Calculated properties

a Pb2Pd(101) slab (I4/mcm, no. 140) (film 6.8 angstroms in thickness) was studied in DFT-PBE, where its workfunction equals 3.89 eV. Within DFT (LDA), a HgS(10-10) slab (P63mc, no. 186) (film 10.8 angstroms in thickness) is found to have a workfunction of 5.11 eV. Within DFT (LDA), the (010) surface of MnP-type ZrTe (Pnma) (5.6 Å film) is found to have a workfunction of 4.09 eV. Within optB88-vdW, a two-dimensional crystal of HfS6TaZr (Cm, no. 8) (number of layers: 2) is found to have a workfunction of 5.51 eV.